Calculated properties

DFT-PBE run on γ-copper monochloride finished: Γ-point TO mode frequency = 132 cm^-1; vs measured: zone-centre TO phonon = 172 cm⁻¹ (zincblende)